Formula  Space group  Case  Functional  Lowest optical phonon at the zone centre (negative if imaginary) [cm⁻¹]
Pt3Ba  R-3m, no. 166  -1.5% uniaxial deformation along [11-20]  DFT-PBEsol  28.01
KCs4H5  R-3m, no. 166  -  PET-OMAD-S (machine-learned potential)  24.79